Calculated properties

Q: What does PET-OMat-S (machine-learned potential) give for cadmium tin selenide (Cd5Sn3Se8) (R-3m, rhombohedral) ((0001) in-plane biaxial strain of -3%)?
A: The energy relative to the unstrained cell is 11.47 meV/atom and the mean in-plane stress, positive in tension is -2.499 GPa.

Task: estimate the PET-MAD-S 1.6 (machine-learned potential) result for intermetallic Mg3Pt2PdGa3 (P-62m, hexagonal).
Answer: lowest optical phonon at the zone centre (negative if imaginary) 53.83 cm⁻¹

Q: What does DFT-HSE06 give for vanadium phosphide (VP2) (C2/m, monoclinic) (+0.8% axial strain in the [001] direction)?
A: The volume is 13.3 Å³ per atom.

Task: estimate the r2SCAN+D3(BJ) result for platinum palladium selenide (PtPdSe4) (C2/m, monoclinic) ((100) in-plane biaxial strain of +0.75%).
Answer: density of states within about 0.2 eV of the Fermi level 0.308 states/eV per atom, energy relative to the unstrained cell 1.206 meV/atom and mean in-plane stress, positive in tension 1.260 GPa

Q: What does DFT-r2SCAN give for intermetallic AlZn3 (R-3m, rhombohedral) ((0001) in-plane biaxial strain of +1.5%)?
A: The volume is 15.1 Å³ per atom.

Task: estimate the DFT-r2SCAN result for strontium manganese hydride (SrMn2H6) (P6/mmm, hexagonal).
Answer: formation energy -0.32 eV per atom

Task: estimate the MS-B86bl result for intermetallic Ti2NbAl5 (Pmmm, orthorhombic).
Answer: calculated band gap 0.00 eV

Q: What does HSE06+D3(BJ) give for LiTeO3F (C2/m)?
A: The bulk modulus is 21 GPa.

Q: What does vdW-DF3-opt2 give for PtCuAgZn (P4mm)?
A: The density of states within about 0.2 eV of the Fermi level is 0.277 states/eV per atom and the mean Fermi velocity is 9.095 10⁵ m/s.

Task: estimate the DFT-HSE06 result for lithium zinc scandium oxide (LiZn2ScO4) (I-42m, tetragonal) (remark: without LO-TO splitting).
Answer: highest zone-center phonon 629 cm⁻¹

Q: What does HSE06+D3(BJ) give for zirconium sulfide (ZrS2) (R-3m, rhombohedral) ((0001) in-plane biaxial strain of +1%)?
A: The lowest optical phonon at the zone centre (negative if imaginary) is 26.47 cm⁻¹.

Q: What does HISS give for YSbO4 (I4_1/a, tetragonal)?
A: The calculated smallest direct gap is 5.776 eV.